First-principles data

## YFe11Si (C2/m)
r2SCAN results
shear modulus μ: 68.6 GPa
Young's modulus: 176 GPa
transverse contraction ratio: 0.28
calculated density: 7.13 g cm⁻³
modulus of hydrostatic compression: 132 GPa
A^U: 0.28

## ScAl₂F₉ (P3̄m1, #164)
r2SCAN results
shear modulus μ: 63.9 GPa
Young's modulus: 163 GPa
transverse contraction ratio: 0.28
calculated density: 2.85 g cm⁻³
modulus of hydrostatic compression: 121 GPa
A^U: 2.2